Computed values

InGaO3 (Cm, no. 8) was studied in HSE06@PBE, where its computed min. direct gap equals 3.120 eV. In the lab, InGaO3 (β-Ga2O3 type, C2/m) shows a band gap of 3.3 eV (approximate). Within PBE, CeRu4P12 (Im-3) (at 8 GPa) is found to have a computed min. direct gap of 0.221 eV. Experimentally, CeRu4P12 (filled skutterudite, Im-3) at ambient pressure has a band gap of 0.08 eV (NMR). Within LDA, tetragonal SnO is found to have a computed min. direct gap of 1.974 eV. In the lab, it shows a smallest direct gap of 2.27 eV. Within HSE06@PBE, In2GaAlO6 (P-6m2, no. 187) is found to have a computed min. direct gap of 3.764 eV. Within LDA, Sc2InGaN4 (Pmm2) (+1% biaxial strain in the (001) plane) is found to have a computed min. direct gap of 1.634 eV. Within LAK, Ga6P4SbAs (Pm, no. 6) is found to have a computed min. direct gap of 1.256 eV. Within LDA, W2Mo2SSe7 (P3m1, no. 156) is found to have a computed min. direct gap of 0.951 eV. Na3SbS4 (I-43m, no. 217) (under uniaxial strain of +2% in the [111] direction) was studied in HSE06@PBE, where its computed min. direct gap equals 2.966 eV.